When the orthorhombic Al1 Ru6 Si5 (100) surface in Immm (Al1 Ru6 Si5 termination above Al1 Ru6 Si5) is calculated with DFT (r2SCAN), the outer atoms move out from slab middle (Ru) is -0.07 Å, the outer atoms move out from slab middle (Al) is 0.13 Å and the outer atoms move out from slab middle (Si) is -0.01 Å.